Calculated properties

compound & space group & system & theory & surface energy [J/m²] \\
\hline
C2La2O & C2/c & (010) surface, d_slab = 6.4 Å & r2SCAN & 0.87 \\
Ag3Cu2 & P4/nmm & (101) surface, d_slab = 8.4 Å & EAM (force field) & 1.24 \\